Calculated properties

Within r2SCAN meta-GGA, tetragonal Hf2LaNaO6 (I-42m, tetragonal) (-1% biaxial strain parallel to (110)) is found to have a length of lattice vector a of 5.642 Å, a lattice parameter c of 8.157 Å, a crystal density of 7.864 g/cm³, an average nearest-neighbor distance of 2.143 Å, a min. O–1NN distance of 2.036 Å and a distance from oxygen to the furthest atom in its first coordination sphere of 2.075 Å.
1T-iridium ditelluride (+1% biaxial strain parallel to (0001)) was studied in PBE+D3(BJ), where its average DOS within approximately ±0.2 eV of the Fermi level equals 0.584 states/eV per atom, its ⟨vF⟩ equals 5.885 10⁵ m/s, its strain energy Es equals 2.453 meV/atom and its average of the two in-plane principal stresses (tension taken as positive) equals 1.640 GPa.